Within rigid-ion Morse (force field), rutile SnO₂ (P4₂/mnm) (uniaxial strain ∥ [001]: +1.6%, transverse dimensions constant) is found to have a frequency of the lowest Γ-point optical mode (negative values denote imaginary frequencies) of 169.6 cm⁻¹.